Calculated properties

ordered GeSe0.5Te0.5 (Pmc2_1, No. 26), freestanding sheet, 1 layer; r2SCAN+rVV10; mean NN distance 2.590 Å; vertical distance between the top and bottom atoms 2.708 Å; a 4.024 Å; unit-cell parameter b 4.444 Å
Nb5Ni(010) surface (Cmmm, No. 65), 13.2 Å film; hybrid DFT (HSE06); density of states within about 0.2 eV of the Fermi energy 0.915 states/eV per atom
Ni3In (P63/mmc), (0001) surface, 10.4 Å film; DFT (r2SCAN); mean NN distance 2.502 Å; separation of the film's two opposite outermost atomic planes 8.803 Å; shortest interatomic distance 2.441 Å
NaMg2AlSe4(100) surface (I-42m, No. 121), 15.7 Å film; r2SCAN+rVV10; E_vac − E_CBM 3.80 eV
La6GeTe5 (C2/m, No. 12), substitutional Br impurity at the Te site (BrTe) (site 3 of 3), 1 in 15; hybrid DFT (HSE06); density of states within about 0.4 eV of the Fermi energy 0.435 states/eV per atom
PdTe (palladium monotelluride) (R3m, No. 160), (11-20)-oriented surface, 22.1 Å film; mBEEF; theoretical bandgap energy 0.00 eV [experiment: bulk PdTe (NiAs type, P63/mmc): band gap 0 eV (a metal, no gap)]
Y2Ni3Cu(10-10) surface (P6_3/mmc, No. 194), 8.8 Å film; r2SCAN+rVV10; density of states within about 0.2 eV of the Fermi energy 0.684 states/eV per atom
WMoS3Se (P-6m2, No. 187), substitutional Ti impurity at the W site (TiW) (site 2 of 2), 1 in 6; rVV10; substitution energy -0.74 eV